Calculated properties

| Formula | Symmetry | Functional | Result |
|---|---|---|---|
| AlNi2Hf2Sb | I-42d | r2SCAN | electronic permittivity 19.3; ionic permittivity 5.38; refractive index 4.39; birefringence 0.019; reflectance below the gap 0.395; electronic polarisability 22.0 Å³ per formula unit |
| Fe4NiMgO8 | C2/m | HSE06 | electronic permittivity 5.02; refractive index 2.24; birefringence 0.050; reflectance below the gap 0.146; electronic polarisability 20.0 Å³ per formula unit |
| Er2SiO4Se | Pbcm | r2SCAN | electronic permittivity 4.75; ionic permittivity 13.9; refractive index 2.18; birefringence 0.029; reflectance below the gap 0.138; electronic polarisability 14.5 Å³ per formula unit |
| MnSb2F12 | P-1 | PBEsol+U | electronic permittivity 2.14; ionic permittivity 2.32; refractive index 1.46; birefringence 0.021; reflectance below the gap 0.035; electronic polarisability 15.2 Å³ per formula unit |